Calculated properties

At the a collision-limit estimate on ωB97M-V//PBE0-D3(BJ) level, the gas-phase reaction ZrI(OMe)3 → ZrI(OMe)2 + OMe (remark: not checked against measurements) shows a log10 of an upper bound on the high-pressure rate constant in s⁻¹ at 200 °C of -32.6, a log10 of an upper bound on the high-pressure rate constant in s⁻¹ at 300 °C of -23.5 and a log10 of an upper bound on the high-pressure rate constant in s⁻¹ at 400 °C of -17.1.
At the a collision-limit estimate on r²SCAN-D4//PBE0-D3(BJ) level, the gas-phase reaction HfF4(OMe2) → HfF4 + Me2O (remark: not checked against measurements) shows a log10 of an upper bound on the high-pressure rate constant in s⁻¹ at 200 °C of 8.1, a log10 of an upper bound on the high-pressure rate constant in s⁻¹ at 300 °C of 9.7 and a log10 of an upper bound on the high-pressure rate constant in s⁻¹ at 400 °C of 10.8.
According to a collision-limit estimate on ωB97M-V//PBE0-D3(BJ), the gas-phase reaction Pt(triaz)2 → Pt(triaz) + triaz (triaz: 1,3-diisopropyltriazenido) (remark: not checked against measurements) has a log10 of an upper bound on the high-pressure rate constant in s⁻¹ at 200 °C of -25.9, a log10 of an upper bound on the high-pressure rate constant in s⁻¹ at 300 °C of -17.4 and a log10 of an upper bound on the high-pressure rate constant in s⁻¹ at 400 °C of -11.5.
According to a collision-limit estimate on CCSD(T)//PBE0-D3(BJ), the gas-phase reaction SbMe2 → SbMe + Me (remark: not checked against measurements) has a log10 of an upper bound on the high-pressure rate constant in s⁻¹ at 200 °C of -7.0, a log10 of an upper bound on the high-pressure rate constant in s⁻¹ at 300 °C of -2.8 and a log10 of an upper bound on the high-pressure rate constant in s⁻¹ at 400 °C of 0.2.
According to a collision-limit estimate on CCSD(T)//PBE0-D3(BJ), the gas-phase reaction [YCl3]2 → 2 YCl3 (remark: not checked against measurements) has a log10 of an upper bound on the high-pressure rate constant in s⁻¹ at 200 °C of -5.7, a log10 of an upper bound on the high-pressure rate constant in s⁻¹ at 300 °C of -1.4 and a log10 of an upper bound on the high-pressure rate constant in s⁻¹ at 400 °C of 1.5.
According to a collision-limit estimate on ωB97M(2)//PBE0-D3(BJ), the gas-phase reaction Zr(NH2)(OMe)3 → Zr(NH2)(OMe)2 + OMe (remark: not checked against measurements) has a log10 of an upper bound on the high-pressure rate constant in s⁻¹ at 200 °C of -32.5, a log10 of an upper bound on the high-pressure rate constant in s⁻¹ at 300 °C of -23.4 and a log10 of an upper bound on the high-pressure rate constant in s⁻¹ at 400 °C of -17.0.
According to a collision-limit estimate on ωB97M(2)//PBE0-D3(BJ), the gas-phase reaction SnMe3(dmp) → SnMe3 + dmp (dmp: 3-dimethylaminopropyl) (remark: not checked against measurements) has a log10 of an upper bound on the high-pressure rate constant in s⁻¹ at 200 °C of -11.7, a log10 of an upper bound on the high-pressure rate constant in s⁻¹ at 300 °C of -6.0 and a log10 of an upper bound on the high-pressure rate constant in s⁻¹ at 400 °C of -2.0.
At the a collision-limit estimate on PBE0-D3(BJ) level, the gas-phase reaction Mn(MeCp)2 → Mn(MeCp) + MeCp (remark: not checked against measurements; a ground state's spin is unsure) shows a log10 of an upper bound on the high-pressure rate constant in s⁻¹ at 200 °C of -5.4, a log10 of an upper bound on the high-pressure rate constant in s⁻¹ at 300 °C of -0.6 and a log10 of an upper bound on the high-pressure rate constant in s⁻¹ at 400 °C of 2.8.
According to a collision-limit estimate on ωB97M-V//PBE0-D3(BJ), the gas-phase reaction Pt(CO)3(CNMe) → Pt(CO)3 + CNMe (CNMe: methyl isocyanide) (remark: not checked against measurements) has a log10 of an upper bound on the high-pressure rate constant in s⁻¹ at 200 °C of 10.4, a log10 of an upper bound on the high-pressure rate constant in s⁻¹ at 300 °C of 11.7 and a log10 of an upper bound on the high-pressure rate constant in s⁻¹ at 400 °C of 12.5.
At the a collision-limit estimate on r²SCAN-D4//PBE0-D3(BJ) level, the gas-phase reaction LaCl3(NCMe) → LaCl3 + MeCN (NCMe: acetonitrile) (remark: not checked against measurements) shows a log10 of an upper bound on the high-pressure rate constant in s⁻¹ at 200 °C of 5.4, a log10 of an upper bound on the high-pressure rate constant in s⁻¹ at 300 °C of 7.4 and a log10 of an upper bound on the high-pressure rate constant in s⁻¹ at 400 °C of 8.8.
According to a collision-limit estimate on r²SCAN-D4//PBE0-D3(BJ), the gas-phase reaction ZnMe(NHMe) → ZnMe + NHMe (remark: not checked against measurements) has a log10 of an upper bound on the high-pressure rate constant in s⁻¹ at 200 °C of -15.1, a log10 of an upper bound on the high-pressure rate constant in s⁻¹ at 300 °C of -9.4 and a log10 of an upper bound on the high-pressure rate constant in s⁻¹ at 400 °C of -5.3.
According to a collision-limit estimate on r²SCAN-D4//PBE0-D3(BJ), the gas-phase reaction [Mg(iPr)2]2 → 2 Mg(iPr)2 (remark: not checked against measurements) has a log10 of an upper bound on the high-pressure rate constant in s⁻¹ at 200 °C of 6.0, a log10 of an upper bound on the high-pressure rate constant in s⁻¹ at 300 °C of 8.4 and a log10 of an upper bound on the high-pressure rate constant in s⁻¹ at 400 °C of 10.1.